Computed values

- wurtzite OZn, oxygen self-interstitial (O$_{\mathrm{i}}$), charge +1, spin 1/2, about C1 symmetry, nucleus: Zn with 4 O at 1.91 to 2.07 Å, 2.07 Å from the atom with the most spin: DD-PBE0 on HSE06 geometries quadrupole coupling eQVzz/h of ⁶⁷Zn 41.1 MHz, net spin on the atom (in its Voronoi cell) 0.011 electrons
- InGaZnO$_4$ (indium gallium zinc oxide) in P2/m, iron dopant on a gallium site (FeGa), Ga and Zn ordered in rows, charge 0, spin 5/2, about Cs symmetry, nucleus: Zn with 4 O at 1.97 to 2.00 Å, 3.32 Å from the atom with the most spin, mean of 2 alike: DD-PBE0 on HSE06 geometries quadrupole coupling eQVzz/h of ⁶⁷Zn -5.03 MHz, net spin on the atom (in its Voronoi cell) 0.007 electrons